Calculated properties

r2SCAN+SOC predicts that electrons in La3YZr4O14 (space group R-3m) has a Seebeck coefficient S at room temperature and doping concentration 1e+18 cm⁻³ of -484 μV K⁻¹, a Seebeck coefficient S at room temperature and doping concentration 1e+19 cm⁻³ of -289 μV K⁻¹, a Seebeck coefficient S at room temperature and doping concentration 1e+20 cm⁻³ of -118 μV K⁻¹ and a Seebeck coefficient S at room temperature and doping concentration 1e+21 cm⁻³ of -26 μV K⁻¹.

HSE06+SOC gives electrons in HfPtSi (space group Pnma) a Seebeck coefficient S at room temperature and doping concentration 1e+18 cm⁻³ of -11 μV K⁻¹, a Seebeck coefficient S at room temperature and doping concentration 1e+19 cm⁻³ of -12 μV K⁻¹, a Seebeck coefficient S at room temperature and doping concentration 1e+20 cm⁻³ of -28 μV K⁻¹ and a Seebeck coefficient S at room temperature and doping concentration 1e+21 cm⁻³ of -20 μV K⁻¹.

r2SCAN+SOC gives electrons in La3TaO7 (space group Cmmm) a Seebeck coefficient S at room temperature and doping concentration 1e+18 cm⁻³ of -606 μV K⁻¹, a Seebeck coefficient S at room temperature and doping concentration 1e+19 cm⁻³ of -409 μV K⁻¹, a Seebeck coefficient S at room temperature and doping concentration 1e+20 cm⁻³ of -219 μV K⁻¹ and a Seebeck coefficient S at room temperature and doping concentration 1e+21 cm⁻³ of -52 μV K⁻¹.

r2SCAN+SOC gives electrons in Ag2HgSiSe2S2 (space group Fmm2) (remark: The undoped crystal's own electrons and holes change the coefficient by 10 μV/K or more up to 10¹⁸ per cm³ at 600 K and up to 10¹⁹ at 900 K, and the second set's often at heavier doping and lower temperature too. Those values hang on the gap, and on giving electrons and holes the same relaxation time. r2SCAN usually makes a gap too narrow. HSE06 gives these bands a gap of 1.08 eV) a Seebeck coefficient S at room temperature and doping concentration 1e+18 cm⁻³ of -248 μV K⁻¹, a Seebeck coefficient S at room temperature and doping concentration 1e+19 cm⁻³ of -93 μV K⁻¹ and a Seebeck coefficient S at room temperature and doping concentration 1e+20 cm⁻³ of -29 μV K⁻¹.

HSE06+SOC predicts that holes in Na2ZnGe (space group Cmcm) has a Seebeck coefficient S at room temperature and doping concentration 1e+18 cm⁻³ of -22 μV K⁻¹, a Seebeck coefficient S at room temperature and doping concentration 1e+19 cm⁻³ of -6 μV K⁻¹, a Seebeck coefficient S at room temperature and doping concentration 1e+20 cm⁻³ of 51 μV K⁻¹ and a Seebeck coefficient S at room temperature and doping concentration 1e+21 cm⁻³ of 23 μV K⁻¹.

HSE06+SOC predicts that CB electrons in Ca6O8Pt (space group Fm-3m) has a Seebeck coefficient S at room temperature and doping concentration 1e+18 cm⁻³ of -552 μV K⁻¹, a Seebeck coefficient S at room temperature and doping concentration 1e+19 cm⁻³ of -355 μV K⁻¹, a Seebeck coefficient S at room temperature and doping concentration 1e+20 cm⁻³ of -170 μV K⁻¹ and a Seebeck coefficient S at room temperature and doping concentration 1e+21 cm⁻³ of -48 μV K⁻¹.

r2SCAN+SOC gives p-type carriers in Ga2Se2Te (space group Cc) a Seebeck coefficient S at room temperature and doping concentration 1e+18 cm⁻³ of 470 μV K⁻¹, a Seebeck coefficient S at room temperature and doping concentration 1e+19 cm⁻³ of 278 μV K⁻¹, a Seebeck coefficient S at room temperature and doping concentration 1e+20 cm⁻³ of 120 μV K⁻¹ and a Seebeck coefficient S at room temperature and doping concentration 1e+21 cm⁻³ of 42 μV K⁻¹.

r2SCAN+SOC gives CB electrons in CO3Tl2 (space group C2/m) a Seebeck coefficient S at room temperature and doping concentration 1e+18 cm⁻³ of -499 μV K⁻¹, a Seebeck coefficient S at room temperature and doping concentration 1e+19 cm⁻³ of -303 μV K⁻¹, a Seebeck coefficient S at room temperature and doping concentration 1e+20 cm⁻³ of -128 μV K⁻¹ and a Seebeck coefficient S at room temperature and doping concentration 1e+21 cm⁻³ of -49 μV K⁻¹.

r2SCAN+SOC predicts that electrons in BaAgScS3 (space group P21/m) (remark: The undoped crystal's own electrons and holes change the coefficient by 10 μV/K or more up to 10¹⁸ per cm³ at 900 K, and the second set's often at heavier doping and lower temperature too. Those values hang on the gap, and on giving electrons and holes the same relaxation time. r2SCAN usually makes a gap too narrow. HSE06 gives these bands a gap of 1.66 eV) has a Seebeck coefficient S at room temperature and doping concentration 1e+18 cm⁻³ of -454 μV K⁻¹, a Seebeck coefficient S at room temperature and doping concentration 1e+19 cm⁻³ of -261 μV K⁻¹, a Seebeck coefficient S at room temperature and doping concentration 1e+20 cm⁻³ of -100 μV K⁻¹ and a Seebeck coefficient S at room temperature and doping concentration 1e+21 cm⁻³ of -22 μV K⁻¹.

r2SCAN+SOC gives CB electrons in Ba3O6Sn2Sr (space group P-3m1) a Seebeck coefficient S at room temperature and doping concentration 1e+18 cm⁻³ of -502 μV K⁻¹, a Seebeck coefficient S at room temperature and doping concentration 1e+19 cm⁻³ of -306 μV K⁻¹, a Seebeck coefficient S at room temperature and doping concentration 1e+20 cm⁻³ of -131 μV K⁻¹ and a Seebeck coefficient S at room temperature and doping concentration 1e+21 cm⁻³ of -58 μV K⁻¹.

r2SCAN+SOC gives p-type carriers in dolomite-type B2BaO6Ti a Seebeck coefficient S at room temperature and doping concentration 1e+18 cm⁻³ of 643 μV K⁻¹, a Seebeck coefficient S at room temperature and doping concentration 1e+19 cm⁻³ of 445 μV K⁻¹, a Seebeck coefficient S at room temperature and doping concentration 1e+20 cm⁻³ of 252 μV K⁻¹ and a Seebeck coefficient S at room temperature and doping concentration 1e+21 cm⁻³ of 87 μV K⁻¹.

r2SCAN+SOC predicts that p-type carriers in MoO6W (space group R3m) has a Seebeck coefficient S at room temperature and doping concentration 1e+18 cm⁻³ of 749 μV K⁻¹, a Seebeck coefficient S at room temperature and doping concentration 1e+19 cm⁻³ of 551 μV K⁻¹, a Seebeck coefficient S at room temperature and doping concentration 1e+20 cm⁻³ of 355 μV K⁻¹ and a Seebeck coefficient S at room temperature and doping concentration 1e+21 cm⁻³ of 167 μV K⁻¹.

r2SCAN+SOC predicts that CB electrons in SbSe (space group Imm2) (remark: The undoped crystal's own electrons and holes change the coefficient by 10 μV/K or more up to 10¹⁹ per cm³ at 300 K, up to 10²⁰ at 600 K and up to 10²⁰ at 900 K, and the second set's often at heavier doping and lower temperature too. Those values, of which some even have their sign reversed, hang on the overlap, and on giving electrons and holes the same relaxation time. r2SCAN can close a real gap. HSE06 gives these bands a gap of 0.02 eV) has a Seebeck coefficient S at room temperature and doping concentration 1e+18 cm⁻³ of 33 μV K⁻¹, a Seebeck coefficient S at room temperature and doping concentration 1e+19 cm⁻³ of -1 μV K⁻¹, a Seebeck coefficient S at room temperature and doping concentration 1e+20 cm⁻³ of -102 μV K⁻¹ and a Seebeck coefficient S at room temperature and doping concentration 1e+21 cm⁻³ of -31 μV K⁻¹.

r2SCAN+SOC predicts that CB electrons in Cu2RbTaTe4 (space group Ama2) (remark: The undoped crystal's own electrons and holes change the coefficient by 10 μV/K or more up to 10¹⁸ per cm³ at 900 K, and the second set's often at heavier doping and lower temperature too. Those values hang on the gap, and on giving electrons and holes the same relaxation time. r2SCAN usually makes a gap too narrow. HSE06 gives these bands a gap of 1.70 eV) has a Seebeck coefficient S at room temperature and doping concentration 1e+18 cm⁻³ of -664 μV K⁻¹, a Seebeck coefficient S at room temperature and doping concentration 1e+19 cm⁻³ of -467 μV K⁻¹, a Seebeck coefficient S at room temperature and doping concentration 1e+20 cm⁻³ of -277 μV K⁻¹ and a Seebeck coefficient S at room temperature and doping concentration 1e+21 cm⁻³ of -107 μV K⁻¹.

r2SCAN+SOC predicts that CB electrons in Cd5HgO6 (space group C2/m) (remark: The undoped crystal's own electrons and holes change the coefficient by 10 μV/K or more up to 10²⁰ per cm³ at 300 K, up to 10²⁰ at 600 K and up to 10²⁰ at 900 K, and the second set's often at heavier doping and lower temperature too. Those values, of which some even have their sign reversed, hang on the overlap, and on giving electrons and holes the same relaxation time. r2SCAN can close a real gap) has a Seebeck coefficient S at room temperature and doping concentration 1e+18 cm⁻³ of 3 μV K⁻¹, a Seebeck coefficient S at room temperature and doping concentration 1e+19 cm⁻³ of 0 μV K⁻¹ and a Seebeck coefficient S at room temperature and doping concentration 1e+20 cm⁻³ of -21 μV K⁻¹.

HSE06+SOC gives holes in BiTaF8 (space group P21/m) (remark: The holes are so heavy that they may hop rather than move in bands, which the calculation assumes) a Seebeck coefficient S at room temperature and doping concentration 1e+18 cm⁻³ of 722 μV K⁻¹, a Seebeck coefficient S at room temperature and doping concentration 1e+19 cm⁻³ of 523 μV K⁻¹, a Seebeck coefficient S at room temperature and doping concentration 1e+20 cm⁻³ of 326 μV K⁻¹ and a Seebeck coefficient S at room temperature and doping concentration 1e+21 cm⁻³ of 136 μV K⁻¹.